Simulation summary

[r2SCAN] TiVMo2O6 (R3, #146) (remark: doubtful: the run may have ended in a false, metastable or unconverged electronic or spin state): density of states within about 0.2 eV of the Fermi level = 0.314 states/eV per atom, spin polarisation near the Fermi level = -28.68 %, largest spin moment on one atom = 1.643 μB
[LDA (VWN)] Ti3Co7 (C2/m), at 10 GPa: density of states within about 0.2 eV of the Fermi level = 1.073 states/eV per atom
[AM05] La2Ti2HfZrPt4 (C222): density of states within about 0.2 eV of the Fermi level = 0.770 states/eV per atom
[HSE06+D3(BJ)] NbWMoSe6 (Cm), at 2 GPa: density of states within about 0.2 eV of the Fermi level = 0.302 states/eV per atom
[PBEsol] CaScSb2 (I4/mmm, #139), (001) plane strained biaxially by +3.6%, remaining dimensions unchanged: density of states within about 0.2 eV of the Fermi level = 0.724 states/eV per atom, energy relative to the unstrained cell = 21.28 meV/atom, mean in-plane stress, positive in tension = 3.246 GPa
[PBEsol] La2Sc4As2S (Cm, #8), -2.4% (001) biaxial strain: density of states within about 0.2 eV of the Fermi level = 0.915 states/eV per atom, energy relative to the unstrained cell = 9.417 meV/atom, mean in-plane stress, positive in tension = -2.768 GPa
[OFR2] YScSe (P4/nmm), -1.6% biaxial strain in the (001) plane: density of states within about 0.2 eV of the Fermi level = 0.784 states/eV per atom
[HSE06] La3Ru2Sn3 (C2/m, #12): density of states within about 0.2 eV of the Fermi level = 0.485 states/eV per atom, shear modulus (Hill average) = 35.39 GPa, Young's modulus (Hill average) = 90.25 GPa, Poisson's ratio (Hill average) = 0.275, longitudinal speed of sound in a polycrystal = 3.820 km/s, transverse speed of sound in a polycrystal = 2.128 km/s
[PBEsol] CoSc2O (R-3m, #166): density of states within about 0.2 eV of the Fermi level = 0.676 states/eV per atom, mean Fermi velocity = 3.137 10⁵ m/s, shear modulus (Hill average) = 60.45 GPa, Young's modulus (Hill average) = 158.5 GPa, elastic constant C11 = 231.0 GPa, elastic constant C12 = 86.48 GPa
[PBEsol] ZrAl3-type Pd3In, uniaxially strained by +0.5% along [001] (remark: doubtful: the average over energy may be far from the value at the Fermi level itself, and can even change the other way): density of states within about 0.2 eV of the Fermi level = 0.507 states/eV per atom
[LDA] 1T-VSeS: density of states within about 0.2 eV of the Fermi level = 0.749 states/eV per atom, mean Fermi velocity = 3.127 10⁵ m/s
[r2SCAN] V5Mo3 (P4/mmm, #123), under uniaxial strain of +2.4% in the [001] direction, other dimensions fixed: density of states within about 0.2 eV of the Fermi level = 1.106 states/eV per atom, uniaxial stress, positive in tension = 7.665 GPa
[HSE06] Ti4CoGa3 (P4/mmm, #123): density of states within about 0.2 eV of the Fermi level = 0.498 states/eV per atom
[MS-B86bl] IrSi (iridium monosilicide) (Pmmn, #59): density of states within about 0.2 eV of the Fermi level = 0.431 states/eV per atom, mean Fermi velocity = 5.302 10⁵ m/s
[HISS] CoPt3 (P4/nmm), on the lattice of CoMn3: density of states within about 0.2 eV of the Fermi level = 0.435 states/eV per atom, spin polarisation near the Fermi level = -27.75 %
[HSE06] Mg2InBi5 (I4/mmm, #139): density of states within about 0.2 eV of the Fermi level = 0.471 states/eV per atom, elastic constant C13 = 54.08 GPa, elastic constant C33 = 33.20 GPa, elastic constant C44 = 0.69 GPa
[r2SCAN+rVV10] SiMnSe4 (C2/m): density of states within about 0.2 eV of the Fermi level = 0.129 states/eV per atom, spin polarisation near the Fermi level = 22.70 %, shear modulus (Hill average) = 21.94 GPa, Young's modulus (Hill average) = 54.68 GPa, largest spin moment on one atom = 3.252 μB, Poisson's ratio (Hill average) = 0.246
[r2SCAN] Ti3NbCu2 (P4/mmm), +1.2% biaxial strain in the (100) plane: density of states within about 0.2 eV of the Fermi level = 1.417 states/eV per atom
[HSE06] IrMn3Ag2 (Pm, #6): density of states within about 0.2 eV of the Fermi level = 0.389 states/eV per atom, spin polarisation near the Fermi level = -15.20 %, largest spin moment on one atom = 4.524 μB
[WC] SbNiF6 (R-3) (remark: doubtful: it relaxed to a cell whose proportions differ from the given one's by over 8%): density of states within about 0.2 eV of the Fermi level = 0.681 states/eV per atom, spin polarisation near the Fermi level = -91.97 %, largest spin moment on one atom = 1.351 μB
[LDA] Li2MgSn (F-43m, #216): density of states within about 0.2 eV of the Fermi level = 0.066 states/eV per atom
[PBEsol] YZnGa (P-6m2, #187): density of states within about 0.2 eV of the Fermi level = 0.579 states/eV per atom, mean Fermi velocity = 5.307 10⁵ m/s, energy relative to the P63/mmc structure = 8.17 meV/atom
[r2SCAN] ordered Hf0.4Zr0.6N (I4/mmm, #139): density of states within about 0.2 eV of the Fermi level = 0.313 states/eV per atom
[PBEsol] Cr3Si-type V3Pt, P = 6 GPa: density of states within about 0.2 eV of the Fermi level = 1.382 states/eV per atom